DFT results

HfGa2 (space group P6/mmm) by DFT-PBEsol (remark: doubtful: the cell is unstable against strain in DFT) -> elastic constant C11 163.2 GPa, elastic constant C12 71.02 GPa, elastic constant C13 136.5 GPa, elastic constant C33 89.42 GPa, elastic constant C44 70.08 GPa